r2SCAN+D3(BJ) run on C2H2BClF3N (P-1) finished: lowest optical phonon at the zone centre (negative if imaginary) = 39.09 cm⁻¹